{"formula": "rhombohedral GeSb2Te4(0001)/cubic MgS(100) interface", "xc": "r2SCAN+rVV10 with HSE06 band edges", "remark": "this method missed its lab check", "conduction band step from the substrate to the film [eV]": -2.43}
{"formula": "orthorhombic RbCeCdSe3", "sg": "Cmcm", "xc": "r2SCAN+rVV10 shifted to the HSE06 gap", "direct absorption onset at α = 1 μm⁻¹ [eV]": 3.71, "computed absorption onset energy minus bandgap [eV]": 0.71, "direct absorption onset at α = 10 μm⁻¹ [eV]": 4.78, "α at 589 nm (direct transitions only) [per μm]": 0.00, "limiting efficiency of a 0.5-micrometre-thick solar cell based on the direct absorption spectrum [%]": 1.1}
{"formula": "alpha-FeP4", "sg": "P21/c", "case": "Ge on P's site, site 4e at 0.07 0.72 0.86", "xc": "DD-RSH-CAM", "(0/1−) level relative to the valence band maximum [eV]": 1.10, "(0/1−) level's depth below the conduction band minimum [eV]": 0.72}
{"formula": "trigonal MgRhF6", "sg": "P312", "xc": "r²SCAN", "rms atomic displacement of magnesium per Cartesian direction at 0 K [Å]": 0.052, "rms atomic displacement of rhodium per Cartesian direction at 0 K [Å]": 0.033, "rms atomic displacement of fluorine per Cartesian direction at 0 K [Å]": 0.062}
{"formula": "double perovskite LiLa2TaO6", "xc": "GW (G₀W₀@r2SCAN)", "computed electronic band gap [eV]": 6.12}
{"formula": "trigonal LiBaFeF6", "sg": "P312", "xc": "r2SCAN + SOC", "Fe orbital magnetic moment (spin quantization axis along c) [μ_B]": 0.011, "orbital magnetic moment of iron with spins along [1 −1 0] [μ_B]": 0.011}
{"formula": "monoclinic Cs6Au2ICl3", "sg": "C2/m", "case": "Mössbauer signal from 197Au nuclei", "xc": "r2SCAN+rVV10", "Mössbauer quadrupole splitting of gold [mm/s]": 0.19, "principal EFG component Vzz at the Au site [×10²¹ V/m²]": 1.73, "EFG asymmetry (Au)": 0.37}
{"formula": "rhombohedral Mg2RhIrO6", "sg": "R3", "xc": "r²SCAN", "rms atomic displacement of magnesium per Cartesian direction at 298 K [Å]": 0.072, "rms atomic displacement of rhodium per Cartesian direction at 298 K [Å]": 0.051, "rms atomic displacement of iridium per Cartesian direction at 298 K [Å]": 0.050, "rms atomic displacement of oxygen per Cartesian direction at 298 K [Å]": 0.072}
{"formula": "orthorhombic HgCdOSe", "sg": "Pca2_1", "xc": "r²SCAN", "principal EFG component Vzz at the Hg site [×10²¹ V/m²]": -21.4, "EFG asymmetry (Hg)": 0.17, "absolute value of eQV_zz/h at the mercury nucleus [MHz]": 200, "highest NQR transition frequency for Hg [MHz]": 101}
{"formula": "Sn-ended Ti2SnC(0001) (211 MAX structure) with a Bi(0001) overlayer", "xc": "r2SCAN+rVV10", "Wad (capped at 2γ_metal) [J m⁻²]": 0.47}
{"formula": "amorphous Ba0.8Zr0.2O1.2 on monolayer WSe2", "xc": "r2SCAN with hybrid band edges", "remark": "a learned potential made the glass; this method failed its lab check", "valence band step from the insulator to the semiconductor [eV]": -0.139}
{"formula": "amorphous Nb2Zr2O9 on monolayer WSe2", "xc": "r2SCAN with hybrid band edges", "remark": "a learned potential made the glass; this method failed its lab check", "conduction band step from the semiconductor to the insulator [eV]": 0.16}
{"formula": "rhombohedral BaMg(CO3)2", "sg": "R-3c", "case": "substitutional La impurity at the Ba site", "xc": "r2SCAN with HSE06 band edges", "remark": "further charges may be stable", "(1+/1−) level relative to the valence band maximum [eV]": 4.74, "(1+/1−) level's depth below the conduction band minimum [eV]": 1.54, "(1−/3−) level's depth below the conduction band minimum [eV]": 0.51}
{"formula": "cubic Ca3MgZn", "sg": "Pm-3m", "xc": "r²SCAN", "absolute value of eQV_zz/h at the zinc nucleus [MHz]": 6.54, "highest NQR transition frequency for Zn [MHz]": 1.96}
{"formula": "tetragonal Pd2AuZn3", "sg": "P4/mmm", "case": "Mössbauer signal from 197Au nuclei", "xc": "r²SCAN", "Mössbauer quadrupole splitting of gold [mm/s]": 0.82, "principal EFG component Vzz at the Au site [×10²¹ V/m²]": 7.76, "EFG asymmetry (Au)": 0.00}
{"formula": "cubic CsLiMoO4", "case": "n-type conduction", "xc": "HSE06 + SOC", "Seebeck coefficient (1e+18 cm⁻³ doping, 900 K) [uV/K]": -821, "Seebeck coefficient (1e+19 cm⁻³ doping, 900 K) [uV/K]": -623, "Seebeck coefficient (1e+20 cm⁻³ doping, 900 K) [uV/K]": -425, "Seebeck coefficient (1e+21 cm⁻³ doping, 900 K) [uV/K]": -228}
{"formula": "hexagonal Zr5ZnSn3", "sg": "P6_3/mcm", "case": "neutral vacant Sn site, Sn-rich growth conditions", "xc": "r²SCAN", "remark": "ends as Zn on Sn's site beside a vacancy of Zn", "formation energy E_f [eV]": 2.52}
{"formula": "hexagonal MgRh6As4", "sg": "P-6m2", "xc": "r²SCAN", "smallest principal value of unscreened ħω_p [eV]": 2.79, "energy of the lowest plasmon mode [eV]": 21.16, "hyperbolic spectral bandwidth Δ(ħω) [eV]": 0.00}
{"formula": "orthorhombic NaTa3O8", "sg": "Ibam", "case": "substitutional W impurity at the Ta site, Wyckoff position 8j (0.24, 0.26, 0)", "xc": "DD-RSH-CAM", "(0/1−) level relative to the valence band maximum [eV]": 4.43, "(0/1−) level's depth below the conduction band minimum [eV]": 0.79}
{"formula": "triclinic Tl6MoBr12", "sg": "P-1", "xc": "r2SCAN+rVV10", "magnitude of ms(Mo) with SOC [μ_B]": 1.33}
{"formula": "trigonal AgAuNb2S4", "sg": "P-3m1", "case": "Mössbauer signal from 197Au nuclei", "xc": "r²SCAN", "Mössbauer quadrupole splitting of gold [mm/s]": -4.32, "principal EFG component Vzz at the Au site [×10²¹ V/m²]": -40.7, "EFG asymmetry (Au)": 0.00}
{"formula": "tetragonal Zr4PtSi", "sg": "P4/mcc", "xc": "r²SCAN", "heat of formation [eV per atom]": -0.80}
{"formula": "tetragonal Hf3MnPt12", "sg": "P4/mmm", "xc": "r2SCAN + SOC", "magnetocrystalline anisotropy energy per unit volume [MJ/m³]": -0.24, "magneto-crystalline anisotropy energy E_MCA [meV per magnetic atom]": -0.38}
{"formula": "trigonal MgSb4Te7", "sg": "P-3m1", "case": "positive charge carriers (holes)", "xc": "r2SCAN + SOC", "remark": "The undoped crystal's own electrons and holes change the coefficient by 10 μV/K or more up to 10¹⁸ per cm³ at 300 K, up to 10¹⁹ at 600 K and up to 10²⁰ at 900 K, and the second set's often at heavier doping and lower temperature too. Those values, of which some even have their sign reversed, hang on the gap, and on giving electrons and holes the same relaxation time. r2SCAN can close a real gap. HSE06 gives these bands a gap of 0.12 eV", "Seebeck coefficient (1e+18 cm⁻³ doping, 600 K) [uV/K]": -1, "Seebeck coefficient (1e+19 cm⁻³ doping, 600 K) [uV/K]": 117, "Seebeck coefficient (1e+21 cm⁻³ doping, 600 K) [uV/K]": 58}